Computed values

Q: What does LDA give for the AbA AbA-stacked bilayer of MoSSe (Se-Mo-S from the bottom) over MoSSe (S-Mo-Se from the bottom) (at -4% biaxial strain, sites lettered from the bottom, anions in capitals) (remark: not checked against measurements)?
A: The stacking energy relative to AbA BcB is 52.97 meV per unit cell and the vdW gap d_vdW (atomic plane to atomic plane) is 3.828 Å.